DFT results

Compound; Space group; Functional; Remark; Mixing energy relative to TiTe₂ and TiS₂ in the R3m structure [meV per atom]
TiTeS; Cm; DFT (LDA); doubtful: it includes the strain energy of another functional's geometry; -31.08